First-principles data

* zinc-blende InP [F-43m], Si on In's site next to a vacancy of P, in its lowest form at each charge: HSE06 hybrid DFT (remark: it may have changed its form) transition level above the valence band top at -2% biaxial strain in the (001) plane in the most favourable orientation (+1/0) 0.548 eV
* sphalerite ZnSe, Zn-site vacancy, ground-state structure at each charge state q: HSE06 hybrid DFT (remark: it may have changed its form; a charge isn't stable at this strain; not checked against measurements) transition level above the valence band top at -2% biaxial strain in the (001) plane in the most favourable orientation (0/-1) 0.669 eV